Simulation summary

| crystal | symmetry | case | functional | remark | E<sub>form</sub> [eV] |
|---|---|---|---|---|---|
| tetragonal niobium cobalt arsenide (Nb<sub>4</sub>CoAs) | P4/mcc, tetragonal | neutral As antisite on the Nb site, 24-site supercell, all Δμ = 0 relative to the elemental phases | vdW-DF-cx | doubtful: it includes the strain energy of another functional's geometry | 0.40 |
| Y3PdZn3Si2 | P31m | neutral Zn vacancy, 27-atom cell, from the pure elements | DFT (LDA) | doubtful: it includes the strain energy of another functional's geometry | 1.81 |
| cubic calcium copper oxide (CaCu<sub>6</sub>O<sub>8</sub>) | Fm-3m, cubic | neutral interstitial H, 30-site supercell, all Δμ = 0 relative to the elemental phases | DFT-HSE06 | doubtful: it includes the strain energy of another functional's geometry | -1.09 |
| STeW | - | neutral W antisite on the Te site in a sheet, 48-site supercell, all Δμ = 0 relative to the elemental phases | PET-OMat-S (machine-learned potential) | - | 4.06 |